DFT results

[r²SCAN with HSE06 band edges] ScRe2/ZnO(10-10) Schottky junction (remark: this method failed its lab check): barrier height Φ_Bn = -0.15 eV, barrier height Φ_Bp = 2.65 eV
[r²SCAN] Se substituting for Si at the TiSi(101)/Si(001) interface, 1.69×10¹⁴ per cm² (remark: a nearly equal site gives another shift; an idealized interface; this method failed its lab check): Schottky barrier height for electrons = 0.43 eV, φ_B,p = 0.35 eV
[r²SCAN+rVV10 with HSE06 band edges] Cu(111)–polar orthorhombic hafnia-type HfO2(110) interface: barrier height Φ_Bn = 2.81 eV
[r²SCAN+rVV10 with HSE06 band edges] monolayer MoTe2 on NiAl(110) (remark: this method failed a lab check: a barrier's change between two contacts, against spectra): barrier height Φ_Bn = 0.56 eV, barrier height Φ_Bp = 0.815 eV
[r²SCAN with HSE06 band edges] Mo2N/SiGe(001) Schottky junction (remark: this method failed its lab check): barrier height Φ_Bn = 0.71 eV, barrier height Φ_Bp = 0.32 eV
[r²SCAN with HSE06 band edges] TaB on AlN(10-10) (remark: this method failed its lab check): barrier height Φ_Bn = 2.59 eV, barrier height Φ_Bp = 3.02 eV
[r²SCAN with HSE06 band edges] NiSi2/GaN(10-10) Schottky junction (remark: this method failed its lab check): barrier height Φ_Bn = 0.74 eV, barrier height Φ_Bp = 2.41 eV
[r²SCAN with HSE06 band edges] Pt3In/AlP(001) Schottky junction (remark: this method failed its lab check): barrier height Φ_Bn = 0.72 eV, barrier height Φ_Bp = 1.54 eV
[r²SCAN+rVV10 with HSE06 band edges] HfW2(100) contact to MgS(100) (remark: this method failed a lab check: a barrier's change between two metals on one substrate): barrier height Φ_Bn = 0.99 eV, barrier height Φ_Bp = 2.85 eV
[HSE06] NiSi(001) contact to Si(001) with germanium substituted for silicon at the interface, 1.12×10¹⁴ per cm² (remark: an idealized interface; the same calculation in r2SCAN failed its lab check): Schottky barrier height for electrons = 0.89 eV, φ_B,p = 0.26 eV
[r²SCAN with HSE06 band edges] PdSn4/Ga2AsP(001) Schottky junction (remark: this method failed its lab check): barrier height Φ_Bn = 1.07 eV, barrier height Φ_Bp = 0.74 eV
[r²SCAN with hybrid band edges] amorphous Ge0.7Y0.3O1.85/GaN heterojunction (remark: a learned potential made the glass; this method failed a lab check: barrier for electrons): conduction band offset (CBO, the insulator minus the semiconductor) = 1.374 eV
[r²SCAN with HSE06 band edges] Ti3SiC2/diamond(110) Schottky junction (remark: this method failed its lab check): barrier height Φ_Bn = 4.53 eV, barrier height Φ_Bp = 0.77 eV
[r²SCAN+rVV10 with HSE06 band edges] Gd2BiO2(001) contact to Sr2TiO4(001) (remark: this method failed a lab check: a barrier's change between two metals on one substrate; 4f levels left out): barrier height Φ_Bn = -0.20 eV, barrier height Φ_Bp = 3.74 eV
[r²SCAN+rVV10 with HSE06 band edges] PrPt2(100) contact to BaMoO4(001) (remark: this method failed a lab check: a barrier's change between two metals on one substrate; 4f levels left out): barrier height Φ_Bn = 1.06 eV, barrier height Φ_Bp = 4.47 eV
[r²SCAN+rVV10 with HSE06 band edges] Ti2CCl2 contact to single-layer WSe2 (remark: this method failed a lab check: a barrier's change between two contacts, against spectra): barrier height Φ_Bn = 1.225 eV, barrier height Φ_Bp = 0.524 eV
[r²SCAN+rVV10 with HSE06 band edges] Pm-3m LaPd3(110) on P42/nmc HfO2(100) (remark: this method failed a lab check: a barrier's change between two metals on one substrate): barrier height Φ_Bn = 2.40 eV, barrier height Φ_Bp = 3.90 eV
[r²SCAN with HSE06 band edges] Rh2Si on InAlP2(110) (remark: this method failed a lab check: a barrier's change between two contacts on one III–V crystal; this method failed a lab check: a barrier's change between two nitrides or other such compounds on Si or Ge): barrier height Φ_Bn = 0.90 eV, barrier height Φ_Bp = 1.34 eV
[r²SCAN with HSE06 band edges] NbRh/3C-SiC(001) Schottky junction (remark: this method failed its lab check): barrier height Φ_Bn = 0.72 eV, barrier height Φ_Bp = 1.50 eV
[r²SCAN+rVV10 with HSE06 band edges] monoclinic MoO2(010) contact to rhombohedral MoS2(0001) (remark: this method failed a lab check: a barrier's change between two metals on one substrate): barrier height Φ_Bn = 0.57 eV, barrier height Φ_Bp = 0.84 eV
[r²SCAN+rVV10 with HSE06 band edges] Au(001)–YAlO3(100) interface: barrier height Φ_Bn = 3.78 eV
[r²SCAN with HSE06 band edges] Ni2Si/AlSb(110) Schottky junction (remark: this method failed a lab check: a barrier's change between two contacts on one III–V crystal; this method failed a lab check: a barrier's change between two nitrides or other such compounds on Si or Ge): barrier height Φ_Bn = 0.89 eV, barrier height Φ_Bp = 0.68 eV
[r²SCAN+rVV10 with HSE06 band edges] Ir(001)–ZnGa2O4(001) interface: barrier height Φ_Bn = 1.54 eV
[r²SCAN with HSE06 band edges] Zr2Si/Si(111) Schottky junction, with As segregated at the interface (remark: this method failed its lab check): barrier height Φ_Bn = 0.28 eV, barrier height Φ_Bp = 0.84 eV